First-principles data

1. trigonal ZrV₂Se₄Te₂ (P3m1, trigonal): PBEsol+DMFT maximum dynamically screened moment of a d shell in the paramagnetic state 1.205 μ_B, largest unscreened (instantaneous) d-shell local moment 2.108 μ_B, quasiparticle mass enhancement 1/Z 2.038
2. trigonal Rh₂Au (P3̄m1, trigonal): PBEsol+DMFT maximum dynamically screened moment of a d shell in the paramagnetic state 0.188 μ_B, largest unscreened (instantaneous) d-shell local moment 1.317 μ_B, quasiparticle mass enhancement 1/Z 1.263
3. L12 Fe₃Ga (Pm3̄m, cubic), -0.75% [111] uniaxial strain: PBEsol+DMFT maximum dynamically screened moment of a d shell in the paramagnetic state 1.639 μ_B, largest unscreened (instantaneous) d-shell local moment 2.248 μ_B
4. tetragonal NaMnAs (P4/nmm, tetragonal), under an applied pressure of 4.5 GPa: PBEsol+DMFT maximum dynamically screened moment of a d shell in the paramagnetic state 2.163 μ_B, largest unscreened (instantaneous) d-shell local moment 2.759 μ_B
5. VSeTe (P3m1): PBEsol+DMFT maximum dynamically screened moment of a d shell in the paramagnetic state 0.969 μ_B, largest unscreened (instantaneous) d-shell local moment 2.080 μ_B, quasiparticle mass enhancement 1/Z 1.963
6. trigonal Ir₂CoPdSi₂ (P3m1, trigonal): PBEsol+DMFT maximum dynamically screened moment of a d shell in the paramagnetic state 1.082 μ_B, largest unscreened (instantaneous) d-shell local moment 1.633 μ_B, quasiparticle mass enhancement 1/Z 1.910
7. cubic KFeO₃ (Pm3̄m, cubic): PBEsol+DMFT maximum dynamically screened moment of a d shell in the paramagnetic state 2.941 μ_B, largest unscreened (instantaneous) d-shell local moment 3.213 μ_B
8. hexagonal Co₃Ni (P6₃/mmc, hexagonal), -0.8% [11̄00] uniaxial strain: PBEsol+DMFT maximum dynamically screened moment of a d shell in the paramagnetic state 0.842 μ_B, largest unscreened (instantaneous) d-shell local moment 1.621 μ_B, quasiparticle mass enhancement 1/Z 2.316
9. tetragonal Fe₆CoPt₂Ni (P4mm, tetragonal), under an applied pressure of 7.5 GPa: PBEsol+DMFT maximum dynamically screened moment of a d shell in the paramagnetic state 2.639 μ_B, largest unscreened (instantaneous) d-shell local moment 2.848 μ_B
10. rhombohedral MoSn₂S₃Se₃ (R3, rhombohedral): PBEsol+DMFT maximum dynamically screened moment of a d shell in the paramagnetic state 0.255 μ_B, largest unscreened (instantaneous) d-shell local moment 1.822 μ_B, quasiparticle mass enhancement 1/Z 1.127
11. La2Mn3ZnSn4 (P-4m2), on the lattice of La2Mn3ZnGe4: PBEsol+DMFT maximum dynamically screened moment of a d shell in the paramagnetic state 2.768 μ_B, largest unscreened (instantaneous) d-shell local moment 3.057 μ_B
12. orthorhombic CaVO3 (Pnma), at 4 GPa: PBEsol+DMFT maximum dynamically screened moment of a d shell in the paramagnetic state 0.422 μ_B, largest unscreened (instantaneous) d-shell local moment 1.574 μ_B, quasiparticle mass enhancement 1/Z 1.678